Simulation summary

Crystal & Symmetry & Case & Theory & Remark & Defect formation energy [eV] \\
\hline
Ti9ZnIn2 & P4/mmm & neutral In vacancy, 24-atom cell, from the pure elements & PET-OMAD-S (machine-learned potential) & - & 3.06 \\
Au8 Bi1 Cu4 & C2/m & neutral Bi-on-Au antisite (site 2 of 4), 26-atom cell, from the pure elements & DFT (r2SCAN) & - & 0.44 \\
Al1 B1 Ba2 Pd6 & C2/m & neutral H interstitial, 30-atom cell, from the pure elements & r²SCAN+rVV10 & doubtful: it includes the strain energy of another functional's geometry & 0.06 \\
S8 Sn1 Zr4 & R-3m & neutral Zr self-interstitial, 26-atom cell, from the pure elements & DFT-PBEsol & - & -1.34 \\
Cu1 Ge2 La2 Pd1 & P-6m2 & neutral Ge vacancy (next to 3 Pd), 24-atom cell, from the pure elements & MACE-MPA-0 (machine-learned potential) & doubtful: the cell's symmetry or starting geometry may have kept it from a lower structure & 2.46 \\
Ca5Ga3 & Fmmm & neutral Ca-on-Ga antisite (site 2 of 3), 32-atom cell, Ga-rich & r²SCAN+SOC & doubtful: it includes the strain energy of another functional's geometry & 3.01 \\
O3 Os1 Tl1 & R-3 & neutral Tl-on-Os antisite, 40-atom cell, from the pure elements & hybrid DFT (HSE06) & doubtful: it includes the strain energy of another functional's geometry & -3.19 \\
C6 Ta5 Zr1 & P2/m & neutral C vacancy (site 3 of 4), 24-atom cell, from the pure elements & DFT-PBEsol & - & 0.65 \\
Ir1 O6 Sc3 & R-3 & neutral Sc vacancy, 40-atom cell, from the pure elements & DFT (LDA) & doubtful: it includes the strain energy of another functional's geometry & 9.01 \\
anatase-type SnO2 & I4_1/amd & neutral O self-interstitial, 30-atom cell, Sn-rich & DFT (LDA) & doubtful: it includes the strain energy of another functional's geometry & 4.46 \\
Ag2SnSbTe4 & P2/m & neutral Ag-on-Sb antisite, 32-atom cell, from the pure elements & DFT-PBEsol & - & 0.49 \\
MnAu14Ge & Amm2 & neutral Au vacancy (site 4 of 7), 32-atom cell, from the pure elements & hybrid DFT (HSE06) & doubtful: it includes the strain energy of another functional's geometry & 0.11 \\
ordered FeTe1.5Se0.5 & Pm & neutral Se-on-Te antisite (site 2 of 3), 24-atom cell, from the pure elements & DFT (r2SCAN) & - & -0.29 \\
Cd1 Pb1 S4 Sn2 & Pm & neutral S vacancy (next to 4 Pb and 2 Sn), 32-atom cell, from the pure elements & DFT (LDA) & doubtful: it includes the strain energy of another functional's geometry & 2.29 \\
Pd1 S4 Sn1 & C2/m & neutral S self-interstitial, 36-atom cell, from the pure elements & r²SCAN+D3(BJ) & - & 1.59 \\
Au1 Hf2 Ta1 & P4/mmm & neutral Ta vacancy, 32-atom cell, from the pure elements & DFT-PBEsol & doubtful: it relaxed to a cell whose proportions differ from the given one's by over 8% & 1.81 \\
Rh2Te & P31m & neutral Te vacancy (site 1 of 2), 27-atom cell, Rh-rich & DFT (r2SCAN) & - & 2.97 \\
Al6 Cu2 Mo1 & P-3m1 & neutral Mo-on-Al antisite (4-fold site), 36-atom cell, from the pure elements & DFT-PBEsol & doubtful: the cell's symmetry or starting geometry may have kept it from a lower structure & 1.97 \\
Nb6 Pt1 V1 & I4/mmm & neutral vanadium-on-Nb antisite (next to 12 Nb, 1 Pt and 1 V), 32-atom cell, from the pure elements & MACE-MPA-0 (machine-learned potential) & - & 0.18 \\
Br1 Co1 Te1 & Cm & neutral Br vacancy, 36-atom cell, from the pure elements & r²SCAN+rVV10 & - & 2.62 \\
Au1 Cd1 K1 Se2 & P-1 & neutral Au self-interstitial, 30-atom cell, from the pure elements & DFT (r2SCAN) & - & 1.83 \\
Si2CGe & Cm & neutral Ge-on-Si antisite (site 8 of 8), 48-atom cell, from the pure elements & DFT (LDA) & doubtful: it includes the strain energy of another functional's geometry & 0.30 \\
Sn4GeS4Se6 & P3m1 & neutral S vacancy (site 1 of 4), 45-atom cell, from the pure elements & r²SCAN+D3(BJ)-ATM & doubtful: the cell, or its vacuum, may be too small for this result & -0.32 \\
Sc6As2Te3Se & C2/m & neutral Sc vacancy (next to 1 As, 2 Se and 3 Te), 36-atom cell, from the pure elements & OFR2 & doubtful: it includes the strain energy of another functional's geometry & 1.08 \\
Ga4 Nb2 Ti1 & I4/mmm & neutral Ti vacancy, 28-atom cell, from the pure elements & MACE-MPA-0 (machine-learned potential) & - & 1.29 \\
C2 Ge6 Si7 Sn1 & Imm2 & neutral O interstitial, 32-atom cell, from the pure elements & DFT (r2SCAN) & - & -3.33 \\
Al1 Mg2 Pt4 Si3 & P-4m2 & neutral Al vacancy, 40-atom cell, from the pure elements & hybrid DFT (HSE06) & doubtful: it includes the strain energy of another functional's geometry & 1.64 \\
Ga8Te3Se5 & Cm & neutral Se vacancy (site 3 of 5), 32-atom cell, from the pure elements & r²SCAN+D3(BJ) & - & 3.41 \\
Zn1 Zr1 & Pm-3m & neutral Zr vacancy, 32-atom cell, Zr-rich & DFT (r2SCAN) & - & 2.40 \\
ordered W0.125Mo0.875 & P4/mmm & neutral W vacancy, 32-atom cell, W-rich & hybrid DFT (HSE06) & doubtful: it includes the strain energy of another functional's geometry & 3.85 \\
Ba1 Ir1 O6 Sc1 & P312 & neutral Ba self-interstitial, 27-atom cell, from the pure elements & MACE-MPA-0 (machine-learned potential) & - & -3.93 \\
As2 C2 Hf3 V1 & P3m1 & neutral As vacancy (next to 6 Hf), 32-atom cell, from the pure elements & r²SCAN+SOC & doubtful: it includes the strain energy of another functional's geometry & 2.47 \\